Calculated properties

Ta8CN7 in #225 by r2SCAN => Ta 5d PDOS at EF (states/eV/Ta atom) 0.62, C 2p PDOS at EF (states/eV/C atom) 0.15, N 2p PDOS at EF (states/eV/N atom) 0.13
La3Ir2Ge4 in C2/m by r2SCAN => La 5d PDOS at EF (states/eV/La atom) 0.59, La 4f PDOS at EF (states/eV/La atom) 0.074, Ir 5d PDOS at EF (states/eV/Ir atom) 0.31, Ge 4s PDOS at EF (states/eV/Ge atom) 0.022, Ge 4p PDOS at EF (states/eV/Ge atom) 0.18
Y4MgRh2Cu in P4/mmm by r2SCAN => Y 4d PDOS at EF (states/eV/Y atom) 0.69, Rh 4d PDOS at EF (states/eV/Rh atom) 0.34, Cu 3d PDOS at EF (states/eV/Cu atom) 0.091
AcFeTh2N5 in #140 by r2SCAN => Fe 3d PDOS at EF (states/eV/Fe atom) 0.53, Ac 6d PDOS at EF (states/eV/Ac atom) 0.059, Ac 5f PDOS at EF (states/eV/Ac atom) 0.040, Th 6d PDOS at EF (states/eV/Th atom) 0.067, Th 5f PDOS at EF (states/eV/Th atom) 0.069, N 2p PDOS at EF (states/eV/N atom) 0.19